First-principles data

crystal; space group; method; remark; light transmittance τv (metal film, thickness 10 nm, DMFT) [%]; paramagnetic gap from the DMFT optics calculation [eV]; ∫σ_DMFT(ω)dω/∫σ_band(ω)dω for ħω below 0.5 eV [%]; DMFT-calculated linear absorption coefficient for 5000 nm light [per μm]; DMFT-calculated reflectivity R at λ = 5000 nm [%]; α_sol (flat surface, DMFT) [%]
LiMgMn2GeAs; Pmm2, orthorhombic; r2SCAN+DMFT at 600 K with no U on the anions and a fixed double counting; as a metal, which may be false; 41; 0.0; 41; 9.9; 61; 59